Computed values

According to r2SCAN linear response, Ac2VTcO6 (R-3) (transition: Curie) has a paramagnetic Curie temperature θ_p from linear-response theory of -908 K and an energy width of the spin-wave dispersion from a linear-response (LR) calculation of 244 meV.